## rhombohedral CdHgSTe (R3m, #160), at 0.5 GPa
DFT (PBEsol) results
ΔV/V: -0.996 %

## trigonal AlGaInN₃ (P3m1, #156), at 1.5 GPa
DFT (PBE) results
ΔV/V: -0.928 %

## tetragonal InRbS₂ (I4̄2d, #122), at 4.5 GPa
DFT (PBEsol) results
ΔV/V: -14.42 %

## trigonal Ni₃PdSi₂ (P3̄m1, #164), at 1.5 GPa
DFT (PBE) results
ΔV/V: -0.806 %

## hexagonal ZnW₆SiSe₆ (P6̄, #174), at 6 GPa
DFT (PBE) results
ΔV/V: -10.24 %

## trigonal Ti₂ZrN₃ (P3̄m1, #164), at 5 GPa
DFT (PBEsol) results
ΔV/V: -1.689 %

## hexagonal Ga₃ScN₄ (P6̄m2, #187), at 1.5 GPa
DFT (PBE) results
ΔV/V: -0.973 %

## tetragonal CdSnPbSe₃ (I4mm, #107), at 8 GPa
DFT (PBEsol) results
ΔV/V: -10.60 %